* amorphous In-Zn oxide (In:Zn = 5:1), O atom (bonded to 3 In and 1 Zn; to 2 In and 1 Zn without the defect; 2.69 Å from the defect) at an O vacancy (charge +2; the missing O was bonded to 2 In and 1 Zn; nearest metals Zn at 2.3 Å, In at 2.5 Å, In at 2.9 Å, Zn at 3.2 Å and In at 3.2 Å): LAK on r²SCAN geometries (remark: such values missed their lab check; a learned potential made the glass) ¹⁷O NMR quadrupolar coupling parameter C_Q -3.55 MHz
* amorphous In-Ga-Zn oxide (In:Ga:Zn = 3:2:1), O atom (bonded to 2 In and 1 Ga at 1.82 to 2.10 Å), defect-free, quenched sample 7: r²SCAN with semicore states (remark: such values missed their lab check; a learned potential made the glass) ¹⁷O NMR quadrupolar coupling parameter C_Q 5.06 MHz
* amorphous gallium zinc oxide with an atomic Ga:Zn ratio of 2:1, O atom (neighbours Ga at 1.81 Å (which has 4 O), Ga at 1.84 Å (5 O), Zn at 2.06 Å (4 O); 3.53 Å from the defect) at an O vacancy (charge 0; the missing O was bonded to 2 Ga and 1 Zn; nearest metals Ga at 1.4 Å, Ga at 1.6 Å, Zn at 2.4 Å, Ga at 3.1 Å and Ga at 3.3 Å): r²SCAN (remark: such values missed their lab check; a learned potential made the glass) ¹⁷O NMR quadrupolar coupling parameter C_Q -4.67 MHz, EFG tensor asymmetry 0.81
* amorphous indium zinc oxide with an atomic In:Zn ratio of 2:1, O atom (bonded to 3 In and 1 Zn; 3.16 Å from the defect) at an O vacancy holding two H (charge 0; as two H on metals; the missing O was bonded to 1 In and 2 Zn; nearest metals Zn at 2.0 Å, In at 2.1 Å, Zn at 2.3 Å, In at 3.4 Å and In at 3.4 Å): HSE06 on r²SCAN geometries (remark: such values missed their lab check; a learned potential made the glass) ¹⁷O NMR quadrupolar coupling parameter C_Q 3.21 MHz